Formula; Method; Formation energy E_f relative to the atom in bulk crystalline Si [eV]; E_final − E_initial for the jump [eV]
Ge migration along the Si⁰-Si²⁺-O path at the Si(001)/SiO2 interface under +4.0% strain (model B, entry 12, Si-Si bond length 2.34 Å, Si-O-Si bond angle 138°); PET-MAD (a learned potential); 3.42; -0.847